DFT results

The reaction O-[C4H12NSi]* + Ti(NMe2)4 → O-Ti(NMe2)3* + [C4H12NSi]NMe2 (Ti(NMe2)4 = tetrakis(dimethylamido)titanium) at a full inhibitor layer of bis(dimethylamino)dimethylsilane (bound by SiMe2(NMe2)2 + H* → SiC4H12N* + C2H7N; 2.1 per nm²) on amorphous SiO$_2$ with 4.1×10¹⁴ OH/cm² (1.45 nm² cell, gas at 10 Pa) was studied in transition-state theory on HSE06-D3(BJ)//r2SCAN+rVV10 (remark: not checked against measurements; an unconfirmed saddle; one patch of a glass that a learned potential made; the slab has a lower form; with estimated vibrations), where its log10 of the net rate per site in s⁻¹ at 150 °C, for this reaction in the absence of competing ones equals -25.1, its log10 of the net rate per site in s⁻¹ at 250 °C, for this reaction in the absence of competing ones equals -21.1 and its log10 of the net rate per site in s⁻¹ at 350 °C, for this reaction in the absence of competing ones equals -18.2.
Within transition-state theory on optB88-vdW//r2SCAN+rVV10, the reaction N-H* + MoCl5 → N-MoCl4* + HCl at a full inhibitor layer of butanoic acid (bound by nPrCOOH + NH2* → C4H7O2* + NH3; 4.3 per nm²) on amorphous Si$_3$N$_4$ with 4.3×10¹⁴ cm⁻² NH$_2$ and 4.3×10¹⁴ cm⁻² NH (1.16 nm² cell, gas at 10 Pa) (remark: not checked against measurements; from a constrained structure, not a true saddle; its edge-sharing tetrahedra may be unusually reactive; its electronic state is in doubt; one patch of a glass that a learned potential made; the separated products may be too high; the slab has a lower form; with estimated vibrations) is found to have a log10 of the net rate per site in s⁻¹ at 250 °C, for this reaction in the absence of competing ones of -13.2, a log10 of the net rate per site in s⁻¹ at 400 °C, for this reaction in the absence of competing ones of -10.7 and a log10 of the net rate per site in s⁻¹ at 550 °C, for this reaction in the absence of competing ones of -9.1.
The reaction MoCl5 → MoCl4* + Cl* at a full inhibitor layer of acetic acid (bound by AcOH + OH* → C2H3O2* + H2O; 6.7 per nm²), less one molecule per cell, on amorphous HfO$_2$ with 6.7×10¹⁴ OH/cm² (1.19 nm² cell, gas at 10 Pa) was studied in transition-state theory on HSE06-D3(BJ)//r2SCAN+rVV10 (remark: not checked against measurements; a higher saddle may lie on the way; an unconfirmed saddle; one patch of a glass that a learned potential made; other bonds change too; the product can fall back, so it assumes a further step that takes 1 s; with estimated vibrations), where its log10 of the net rate per site in s⁻¹ at 250 °C, for this reaction in the absence of competing ones equals -24.7, its log10 of the net rate per site in s⁻¹ at 400 °C, for this reaction in the absence of competing ones equals -19.6 and its log10 of the net rate per site in s⁻¹ at 550 °C, for this reaction in the absence of competing ones equals -16.9.
The reaction Mo(cht)(CO)3 → C10H7MoO3* + H* (by C-H scission; Mo(cht)(CO)3 = tricarbonyl(cycloheptatriene)molybdenum) at a full inhibitor layer of acetic acid (bound by AcOH → C2H3O2* + ½ H2; 7.4 per nm²), less one molecule per cell, on bare W(110) slab (1.48 nm² cell, gas at 10 Pa) was studied in transition-state theory on rev-vdW-DF2//r2SCAN+rVV10 (remark: not checked against measurements; a lower path may exist; a product has no bond to the surface, and might desorb; with estimated vibrations), where its log10 of the net rate per site in s⁻¹ at 150 °C, for this reaction in the absence of competing ones equals -35.9, its log10 of the net rate per site in s⁻¹ at 250 °C, for this reaction in the absence of competing ones equals -29.9 and its log10 of the net rate per site in s⁻¹ at 350 °C, for this reaction in the absence of competing ones equals -25.8.
The reaction Ru(tmm)(CO)3 → C7H5O3Ru* + H* (by C-H scission; Ru(tmm)(CO)3 = tricarbonyl(trimethylenemethane)ruthenium) at a full inhibitor layer of ethanethiol (bound by EtSH → C2H5S* + ½ H2; 6.3 per nm²) on bare Ru(0001) slab (1.57 nm² cell, gas at 10 Pa) was studied in transition-state theory on optB88-vdW//r2SCAN+rVV10 (remark: not checked against measurements; a higher saddle may lie on the way; assumes that the H is carried off; the inhibitors move aside, over an unknown barrier; with estimated vibrations), where its log10 of the net rate per site in s⁻¹ at 150 °C, for this reaction in the absence of competing ones equals -31.9, its log10 of the net rate per site in s⁻¹ at 250 °C, for this reaction in the absence of competing ones equals -26.0 and its log10 of the net rate per site in s⁻¹ at 350 °C, for this reaction in the absence of competing ones equals -22.0.
Within transition-state theory on r2SCAN+rVV10, the reaction C2H5S* + H* → EtSH at a full inhibitor layer of ethanethiol (bound by EtSH + OH* → C2H5S* + H2O; 4.5 per nm²) on amorphous Al2O3 with 7.2 OH per nm² (1.11 nm² cell) (remark: this method missed its lab check on layers' densities and losses; an unconfirmed saddle; one patch of a glass that a learned potential made; the slab has a lower form; with estimated vibrations) is found to have a log10 of the net rate per site in s⁻¹ at 150 °C, for this reaction in the absence of competing ones of -3.0, a log10 of the net rate per site in s⁻¹ at 250 °C, for this reaction in the absence of competing ones of 0.9, a log10 of the net rate per site in s⁻¹ at 350 °C, for this reaction in the absence of competing ones of 3.5 and a log10 of the net rate per site in s⁻¹ at 450 °C, for this reaction in the absence of competing ones of 5.3.